Simulation summary

compound  space group  functional  remark  mixing energy relative to W3MoO12 and Re3MoO12 in the P4mm structure [meV/atom]
ReW2MoO12  P4mm, tetragonal  r2SCAN meta-GGA  doubtful: it includes the strain energy of another functional's geometry  12.09